With B3LYP, we obtain for Zn3Cd2S3Te2 (R3m) (at the lattice parameters of Mg2Zn3S3Te2) a calculated lowest direct band-gap energy E_dir of 1.651 eV.
With HISS+SOC, we obtain for RnF3 (P21/c) (at the lattice parameters of XeF3) a calculated lowest direct band-gap energy E_dir of 3.624 eV.